Formula & Symmetry & Theory & Remark & Effective mass of electrons [m0] \\
\hline
Pb3Sn2SeTe4 & No. 160 & rVV10 & doubtful & 0.12 \\
CuInSrS3 & No. 63 & LDA & - & 0.19 \\
ordered K0.5Na0.5PbBr3 & No. 146 & r²SCAN & doubtful & 0.67 \\
Y2LiC3O9F & No. 187 & vdW-DF2 & - & 2.09 \\
BiScLi2Te4 & No. 10 & rev-vdW-DF2 & doubtful & 0.36 \\
TiSi3C4 & No. 156 & LDA & - & 0.99 \\
Be2Si2Bi3Sb & No. 5 & HSE06 & - & 0.16 \\
SnMgPb3Te5 & No. 160 & r²SCAN & - & 0.16 \\
ordered SbSe0.5S1.5 & No. 8 & LDA & - & 0.24 \\
CdBe2SSe2 & No. 36 & r²SCAN & - & 0.28 \\
ordered AlP0.25As0.5Sb0.25 & No. 111 & r²SCAN & - & 0.22 \\
CdZn3Se2Te2 & Cm & TM & - & 0.11 \\
K3FrF4 & No. 65 & PBEsol & - & 0.45 \\
ordered RaMg2Se1.5S1.5 & No. 5 & PBEsol & - & 0.40 \\
ordered Sn0.25Ge0.75S0.75Te0.25 & No. 6 & MVS & - & 0.69 \\
MgAl2GeN4 & I-4 & PBEsol & - & 0.27 \\
Mg3AsClI2 & Pm & r²SCAN & - & 0.29 \\
Y2CS & R3m & GLLB-SC & - & 0.35 \\
SnCsH & No. 11 & PBEsol & - & 0.18 \\
CsRbHOCl & P1 & r2SCAN+D3(BJ) & - & 0.43 \\
ordered CdSnS0.5Se1.5 & No. 156 & rMS-RPBEl & - & 0.69 \\
Ga2ZnSTe2Se & No. 1 & PBEsol & - & 0.21 \\
PbHgK2O4 & No. 10 & EV93 & - & 0.39 \\
AlInSiS & Cc & r²SCAN & doubtful & 0.29 \\